{"formula": "Ba6Mg19Al4", "sg": "Immm", "xc": "r²SCAN", "volume [Å3/atom]": 28}
{"formula": "NbCu4Si2", "sg": "P42/mnm", "xc": "r²SCAN", "total magnetic moment per atom [μB per atom]": 0.0}
{"formula": "Ca2BiO2(AsO4)", "sg": "Cmc21", "xc": "r²SCAN", "total magnetic moment per atom [μB per atom]": 0.0}
{"formula": "Rb2BaSi2Te2O12", "sg": "R-3", "xc": "r2SCAN+rVV10", "⟨γ⟩_Wulff [J/m2]": 0.45, "fractional area of the dominant set of symmetry-equivalent faces on the Wulff polyhedron [%]": 59, "flatness of the minimum-surface-energy crystal shape": 2.65, "Wulff shape elongation": 1, "sphericity of the equilibrium crystal shape": 0.75, "formation energy ΔEf for a 5 nm crystallite [eV/atom]": -2.068}
{"formula": "K4WTcSb2F24", "sg": "Pmmm", "xc": "r²SCAN", "formation enthalpy [eV/atom]": -2.8}
{"formula": "(0001) U2Co3Be surface", "sg": "P63/mmc", "case": "spin-paired calculation", "xc": "GGA-PBEsol", "surface energy σ [J/m2]": 2.7}
{"formula": "(211) chalcopyrite zinc germanium arsenide surface", "xc": "r²SCAN", "surface energy σ [J/m2]": 0.8}
{"formula": "Ta3V2Si3C", "sg": "P63/mcm", "xc": "r²SCAN", "mass density [g/cm3]": 10.26, "ΔE vs. competing phases [meV atom⁻¹]": -40, "atomization energy per atom [eV/atom]": 6.79, "DOS at EF [per eV per atom]": 0.52}